First-principles data

At the HSE06 level, YLuLi₂F₈ (space group #82) shows an E_f of -3.91 eV per atom.
At the r2SCAN+rVV10 level, CrAgRb₂Cl₆ (space group #164) shows a mean atomic volume of 26.6 Å3/atom.